* TcAs (P-62c): r2SCAN meta-GGA crystal density 9.01 g/cc, energy relative to competing phases 146 meV atom⁻¹, cohesive energy 4.69 eV atom⁻¹, electronic DOS g(EF) 0.47 per eV per atom
* RhOF (Pmn21): r2SCAN meta-GGA optical dielectric constant calculated with r2SCAN 11.73